DFT results

1. HNEtMe adsorbed on α-quartz SiO2(0001) with 9.7 geminal silanols per nm², coverage 0.70 per nm², reacted: C3H10N (with H from the surface, unbound): r2SCAN+rVV10 (remark: this method missed its lab check; other products may be lower) energy change on reactive adsorption of the gas-phase molecule (negative if exothermic) -0.93 eV
2. AlHMe2 adsorbed on Si(100)-(2×1), with one H on each dimer atom, coverage 0.85 per nm², reacted: 1 of its H on 1 Si, its Al on 1 Si, inserted into a surface bond, and in the surface 1 Si-Si bond opened: r2SCAN+rVV10 (remark: not checked against measurements; counts from the monomer, though the vapour can be largely dimers; other products may be lower) energy change on reactive adsorption of the gas-phase molecule (negative if exothermic) -0.83 eV